TM run on ZnMg2S2Se (space group Cmc21, orthorhombic) (remark: doubtful: it includes the strain energy of another functional's geometry) finished: formation energy = -1.17 eV/atom